Simulation summary

We ran HSE06 on Hf substituting for La (16-fold site) in La3Ir7Pt2 [C2/m] (1 in 9) and found that its density of electronic states g(E) within roughly 0.4 eV on either side of the Fermi level is 0.547 states/eV per atom.
When aluminum substituting for silicon (AlSi) in orthorhombic Hf4SiN2 [Cmcm, #63] (1 out of 4) is calculated with rev-vdW-DF2, the density of electronic states g(E) within roughly 0.4 eV on either side of the Fermi level is 0.378 states/eV per atom.
When a neutral H interstitial in NbVI6 [P-31m] (24-atom cell) is calculated with rVV10 (remark: doubtful: the moment doesn't fit the electron count, so bands are partly filled on this k-mesh), the density of electronic states g(E) within roughly 0.4 eV on either side of the Fermi level is 0.645 states/eV per atom, the spin polarization near the Fermi level is 58.49 %, the total spin moment ms of the cell is 7.84 μB and the highest spin magnetic moment among all atomic sites is 2.204 μB.
We ran r2SCAN on a neutral titanium vacancy (VTi) in rhombohedral TiAgAl3 [R3m, #160] (cell size N_atoms = 35) and found that its density of electronic states g(E) within roughly 0.4 eV on either side of the Fermi level is 0.486 states/eV per atom.
We ran PBEsol on NpSi2 [C2/c] and found that its density of electronic states g(E) within roughly 0.4 eV on either side of the Fermi level is 1.821 states/eV per atom and its highest spin magnetic moment among all atomic sites is 3.307 μB.
When iron substituting for aluminum (FeAl) (site 4 of 5) in trigonal Pt3NiAl5 [P3m1, #156] (1 out of 20) is calculated with MS-PBEl, the density of electronic states g(E) within roughly 0.4 eV on either side of the Fermi level is 0.532 states/eV per atom, the spin polarization near the Fermi level is 1.43 %, the total spin moment ms of the cell is 3.006 μB and the highest spin magnetic moment among all atomic sites is 3.129 μB.
When vanadium substituting for titanium in A15 Ti3Pt (1 out of 24) is calculated with r2SCAN+SOC, the density of electronic states g(E) within roughly 0.4 eV on either side of the Fermi level is 1.111 states/eV per atom.
We ran TM on sulfur substituting for carbon (SC) (site 1 of 4) in trigonal Hf5ZrC4N2 [P3m1, #156] (1 out of 16) and found that its density of electronic states g(E) within roughly 0.4 eV on either side of the Fermi level is 0.199 states/eV per atom.
When Gd substituting for La in LaYIrZn [F-43m] (1 in 8) is calculated with HSE06, the density of electronic states g(E) within roughly 0.4 eV on either side of the Fermi level is 0.447 states/eV per atom, the spin polarization near the Fermi level is -0.19 %, the total spin moment ms of the cell is 7.16 μB and the highest spin magnetic moment among all atomic sites is 7.125 μB.
When Ta3NbV2C6 [P4mm] is calculated with HSEsol, the density of electronic states g(E) within roughly 0.4 eV on either side of the Fermi level is 0.341 states/eV per atom.
When CePd2Al8 [C2/m] is calculated with PBEsol, the density of electronic states g(E) within roughly 0.4 eV on either side of the Fermi level is 1.029 states/eV per atom, the spin polarization near the Fermi level is 33.61 % and the highest spin magnetic moment among all atomic sites is 0.476 μB.
When a neutral selenium antisite on the molybdenum site (SeMo) (site 1 of 3) in trigonal Mo3SnS6Se2 [P3m1, #156] (cell size N_atoms = 36) is calculated with rVV10, the density of electronic states g(E) within roughly 0.4 eV on either side of the Fermi level is 0.160 states/eV per atom.
When a neutral tellurium vacancy (VTe) in tetragonal UBiTe [P4/nmm, #129] (cell size N_atoms = 24) is calculated with r2SCAN, the density of electronic states g(E) within roughly 0.4 eV on either side of the Fermi level is 0.847 states/eV per atom, the spin polarization near the Fermi level is 70.72 %, the total spin moment ms of the cell is 23.73 μB and the highest spin magnetic moment among all atomic sites is 2.805 μB.
We ran r2SCAN on trigonal Sn2Pt3S3Se7 [P3m1, #156] and found that its density of electronic states g(E) within roughly 0.4 eV on either side of the Fermi level is 0.115 states/eV per atom.
We ran HSE06 on infinite-layer SrCuO2 [P4/mmm, #123] and found that its density of electronic states g(E) within roughly 0.4 eV on either side of the Fermi level is 0.142 states/eV per atom.
When a neutral niobium vacancy (VNb) in rhombohedral Nb2Mo3 [R-3m, #166] (cell size N_atoms = 35) is calculated with r2SCAN+rVV10+SOC, the density of electronic states g(E) within roughly 0.4 eV on either side of the Fermi level is 0.658 states/eV per atom.